DFT results

* Nb6NiCu in Pm-3: PBEsol lowest zone-center optical phonon frequency (negative if imaginary) 104.4 cm-1
* Ta2MoPt in P4/mmm: HSE06 lowest zone-center optical phonon frequency (negative if imaginary) 107.4 cm-1
* IrPdSi2 in Pmc21, No. 26: MACE-MPA-0 (machine-learned potential) lowest zone-center optical phonon frequency (negative if imaginary) 67.17 cm-1
* Ga4Al4Se7S in P3m1: PET-MAD-S 1.6+D3(BJ) (machine-learned potential) lowest zone-center optical phonon frequency (negative if imaginary) 14.04 cm-1
* NbS5Ta in P4/nmm, No. 129: PBEsol lowest zone-center optical phonon frequency (negative if imaginary) -63.11 cm-1
* As4GaIn5Sb2 in Pmm2, No. 25: PET-MAD-S 1.6 (machine-learned potential) lowest zone-center optical phonon frequency (negative if imaginary) 33.54 cm-1
* BaFeLaO6Sn in Pc, No. 7: PET-OMat-S (machine-learned potential) (remark: not the ground state) lowest zone-center optical phonon frequency (negative if imaginary) 66.34 cm-1
* CH3N3O2Se in P-1, No. 2: r2SCAN+D3(BJ) lowest zone-center optical phonon frequency (negative if imaginary) 49.86 cm-1
* Rb2SiSb2 in Ibam: SevenNet-0+D3(BJ) (machine-learned potential) lowest zone-center optical phonon frequency (negative if imaginary) 35.52 cm-1
* Br2CsH in I4/mcm, No. 140: PBEsol lowest zone-center optical phonon frequency (negative if imaginary) 25.54 cm-1, average ε∞ 2.878, static refractive index n(0) averaged over directions 1.697, birefringence Δn (ne − no) -0.151
* Ag2Ga2ScSr in P-3m1, No. 164: HSE06 lowest zone-center optical phonon frequency (negative if imaginary) 69.04 cm-1
* AsMg2P3Pb2 in C2, No. 5: PBEsol lowest zone-center optical phonon frequency (negative if imaginary) 51.77 cm-1